[LAK with a full core hole on r²SCAN geometries] amorphous oxide of In and Ga in the atomic ratio 2:1, O atom (neighbours Ga at 1.86 Å (which has 4 O), In at 2.11 Å (5 O), In at 2.29 Å (6 O), In at 2.39 Å (7 O)), defect-free, quenched sample 8, 1 eV broadening, energy scale calibrated to ZnO's measured peak (remark: not checked against measurements; a learned potential made the glass): X-ray absorption cross-section σ at O K-edge peak 1 of 4 = 1.08 Mb, O K-edge absorption cross section at the 2nd of 4 peaks = 0.58 Mb, O K-edge XANES peak cross-section (peak 3 of 4) = 0.71 Mb, oxygen K-edge X-ray absorption cross section at peak 4 of 4 = 0.47 Mb
[r²SCAN with half a core hole] amorphous oxide of Ga and Zn in the atomic ratio 2:1, O atom (neighbours Ga at 1.84 Å (which has 4 O), Ga at 1.88 Å (4 O), Ga at 1.92 Å (5 O); 1.85 Å from the defect) at an O vacancy (charge +2; the missing O was bonded to 2 Ga and 1 Zn; nearest metals Ga at 1.9 Å, Ga at 2.2 Å, Zn at 2.5 Å, Ga at 3.4 Å and Ga at 3.5 Å), 1 eV broadening, energy scale calibrated to ZnO's measured peak (remark: not checked against measurements; a learned potential made the glass): X-ray absorption cross-section σ at O K-edge peak 1 of 2 = 1.40 Mb, O K-edge absorption cross section at the 2nd of 2 peaks = 0.53 Mb
[r²SCAN with half a core hole] amorphous phase of In-Ga-Zn-O with 2:3:1 cation stoichiometry, O atom (neighbours Ga at 1.82 Å (which has 4 O), Ga at 1.91 Å (5 O), In at 2.17 Å (6 O)), defect-free, quenched sample 6, 1 eV broadening, energy scale calibrated to ZnO's measured peak (remark: not checked against measurements; a learned potential made the glass): X-ray absorption cross-section σ at O K-edge peak 1 of 2 = 0.85 Mb, O K-edge absorption cross section at the 2nd of 2 peaks = 1.24 Mb
[r²SCAN with a full core hole] amorphous Ga-Zn oxide (Ga:Zn = 1:1), O atom (neighbours Ga at 1.81 Å (which has 4 O), Zn at 1.91 Å (4 O), Zn at 1.96 Å (4 O); 2.28 Å from the defect) at an O vacancy (charge +2; the missing O was bonded to 2 Ga and 1 Zn; nearest metals Ga at 2.0 Å, Ga at 2.1 Å, Zn at 2.1 Å, Ga at 2.2 Å and Ga at 3.2 Å), 1 eV broadening, energy scale calibrated to ZnO's measured peak (remark: not checked against measurements; a learned potential made the glass; includes a lasting rearrangement of the glass): X-ray absorption cross-section σ at O K-edge peak 1 of 2 = 1.10 Mb, O K-edge absorption cross section at the 2nd of 2 peaks = 0.46 Mb
[r²SCAN with half a core hole] amorphous oxide of Ga and Zn in the atomic ratio 1:2, O atom (of a hydroxyl; neighbours Zn at 1.97 Å (which has 4 O), Zn at 2.01 Å (5 O), Zn at 2.05 Å (4 O); H at 0.980 Å; 0.98 Å from the defect) at interstitial H (charge +1; as a hydroxyl; nearest metals Zn at 2.3 Å, Zn at 2.4 Å, Ga at 2.5 Å, Zn at 2.5 Å and Zn at 2.6 Å), 1 eV broadening, energy scale calibrated to ZnO's measured peak (remark: not checked against measurements; a learned potential made the glass): X-ray absorption cross-section σ at O K-edge peak 1 of 2 = 1.54 Mb, O K-edge absorption cross section at the 2nd of 2 peaks = 0.68 Mb
[LAK with a full core hole on r²SCAN geometries] amorphous phase of In-Ga-Zn-O with 2:1:3 cation stoichiometry, O atom (neighbours Zn at 1.95 Å (which has 4 O), Zn at 2.02 Å (4 O), In at 2.14 Å (5 O), In at 2.35 Å (5 O)), defect-free, quenched sample 2, 1 eV broadening, energy scale calibrated to ZnO's measured peak (remark: not checked against measurements; a learned potential made the glass): X-ray absorption cross-section σ at O K-edge peak 1 of 2 = 1.19 Mb, O K-edge absorption cross section at the 2nd of 2 peaks = 0.51 Mb
[r²SCAN with half a core hole] InGaZnO4 in a low-density amorphous state at 5.53 g/cm³, O atom (neighbours Zn at 1.92 Å (which has 4 O), Zn at 1.96 Å (4 O), Zn at 2.01 Å (4 O), Ga at 2.08 Å (5 O)), defect-free, quenched sample 6, 1 eV broadening, energy scale calibrated to ZnO's measured peak (remark: not checked against measurements; a learned potential made the glass): X-ray absorption cross-section σ at O K-edge peak 1 of 3 = 1.23 Mb, O K-edge absorption cross section at the 2nd of 3 peaks = 0.90 Mb, O K-edge XANES peak cross-section (peak 3 of 3) = 0.62 Mb
[r²SCAN with half a core hole] amorphous phase of In-Ga-Zn-O with 5:1:6 cation stoichiometry, O atom (of a hydroxyl; neighbours In at 2.18 Å (which has 5 O), In at 2.22 Å (6 O), In at 2.55 Å (6 O); H at 0.971 Å; 0.97 Å from the defect) at interstitial H (charge +1; as a hydroxyl; nearest metals In at 2.6 Å, In at 2.7 Å, In at 2.7 Å, Zn at 2.9 Å and Ga at 2.9 Å), 1 eV broadening, energy scale calibrated to ZnO's measured peak (remark: not checked against measurements; a learned potential made the glass; includes a lasting rearrangement of the glass): X-ray absorption cross-section σ at O K-edge peak 1 of 4 = 1.06 Mb, O K-edge absorption cross section at the 2nd of 4 peaks = 0.93 Mb, O K-edge XANES peak cross-section (peak 3 of 4) = 0.91 Mb, oxygen K-edge X-ray absorption cross section at peak 4 of 4 = 0.47 Mb